Calculated properties

Q: What does GGA-PBEsol give for a random distribution of Al on the Pt sublattice of cubic PtAl (P2_13) (6.2 defects per 100 lattice sites, i.e. 12% of the Pt sublattice)?
A: The root-mean-square displacement of the atoms from their lattice sites is 0.16 Å and the largest principal strain against the perfect crystal at equal volume (in any cell, uncertain by up to 2 points) is 0.5 %.

Task: estimate the rev-vdW-DF2 result for an ordered monolayer of the carboxylic acid C9H18O2 (R-COOH → RCOO* + H*, R = octyl, H* on a surface anion) on pristine anatase TiO2(101) (3.45 molecules per square nanometre, with 2 in the computational cell) (remark: not checked against measurements; protons moved, so the layer isn't quite the equation's product).
Answer: reaction energy per molecule (from the uncoated surface and the gas, negative if favourable) -1.83 eV and reaction energy per area (from the uncoated surface and the gas, negative if favourable) -6.3 eV/nm²

Task: estimate the ωB97M-V//ωB97X-D3(BJ) result for cleavage of the CFCl–Cl bond in gas-phase CFCl2 (remark: not checked against measurements).
Answer: bond dissociation energy at 0 K 2.48 eV

Task: estimate the r²SCAN result for N on O's site in amorphous In-Zn oxide (In:Zn = 1:1) (at an O site originally bonded to In at 2.10 Å, In at 2.14 Å, In at 2.17 Å, In at 2.18 Å) (remark: a learned potential made the glass; not checked against measurements, and a related check on crystals missed; the RPA puts such levels lower in energy; one site in one model).
Answer: transition level below conduction band (+1/-1) 0.26 eV